First-principles data

## InGaBi2 (R-3m), (11-20) surface, 4.3 Å film
PET-MAD-S 1.6 (machine-learned potential) results
γ_surf: 0.28 J/m²

## C14 Cr2Ta
PBEsol results
DOS near EF (about ±0.4 eV): 0.949 states/eV per atom

## AgAuF4 (I4/mcm)
HSE06@PBE results
calculated electronic gap between occupied and empty levels: 2.754 eV

## ordered In0.75Ga0.25Se0.75S0.25 (P3m1), neutral In monovacancy (next to 1 In and 3 Se), 32 atoms per supercell, pure elements as reference
PET-OMat-S (machine-learned potential) results
remark: doubtful: it includes the strain energy of another functional's geometry
E_form: 2.41 eV

## Fe3Ge (111) surface (Pm-3m), 4.2 Å thick layer
PBE results
work function φ: 4.60 eV

## PtSe4Sn (C2/m), two-dimensional (2D) nanosheet, 1-layer
PBE+D3(BJ) results
cleavage energy: 0.43 J/m²

## B2 AlNi (110) surface, 6.1 Å thick layer
PW91 results
remark: doubtful: it includes the strain energy of another functional's geometry
γ_surf: 1.48 J/m²

## Sn2Si3C2Ge3 (R3m), (11-20) surface, 3.7 Å film
r2SCAN results
ionization potential (IP): 4.62 eV

## BiGa5Sb4 (R3m)
SevenNet-l3i5 (machine-learned potential) results
bulk elastic modulus: 24 GPa

## As2Se3 (P2_1/c), two-dimensional (2D) nanosheet, 1-layer
PET-OMat-S+D3(BJ) (machine-learned potential) results
cleavage energy: 0.41 J/m²

## Al2CuNi (P4/mmm)
r2SCAN results
DOS near EF (about ±0.4 eV): 0.221 states/eV per atom

## Al6As3PSb2 (Cm)
r2SCAN results
remark: doubtful: it includes the strain energy of another functional's geometry
formation energy referenced to the R3m phases of Al2PAs and Al2SbAs: 1.135 meV atom⁻¹